Simulation summary

Zn3BeO4 (Pmn21) | the study of doping limits (r2SCAN, against HSE06's band edges) | p-type pinning energy relative to the VBM 0.28 eV | n-type doping limit below the CBM -0.90 eV
Cu3TaO4 (C2/c), (31-1) surface | r2SCAN+U+rVV10 | surface energy per unit area 0.83 J/m^2
Be2GeO4 (I-42d), (110)-oriented surface | r2SCAN meta-GGA | surface energy per unit area 1.14 J/m^2
Zn2TeS (Cm) | a search for surface states (r2SCAN) (remark: may differ on a face or cut of like energy) | theoretical extension of empty surface states into the gap from the conduction band edge 0.00 eV | theoretical in-gap extent of occupied surface states above the bulk VBM 0.00 eV | theoretical total extent of surface states into the band gap 0.00 eV